Formula & Case & Theory & Remark & ¹⁷O quadrupolar coupling constant C_Q [MHz] & Asymmetry parameter of the nuclear quadrupole interaction \\
\hline
amorphous InGaZnO₄ with a low mass density of 5.53 g cm⁻³ & O atom (bonded to 1 In, 1 Ga and 1 Zn; 2.87 Å from the defect) at an O vacancy holding one H (charge -1; as H on metal; the missing O was bonded to 2 In and 1 Ga; nearest metals In at 1.9 Å, Ga at 1.9 Å, In at 2.1 Å, Zn at 3.9 Å and Zn at 3.9 Å) & r2SCAN meta-GGA & such values missed their lab check; a learned potential made the glass; metals trap two of the electrons, and in HSE06 such forms are almost never as stable as charge +1 & 5.25 & 0.54 \\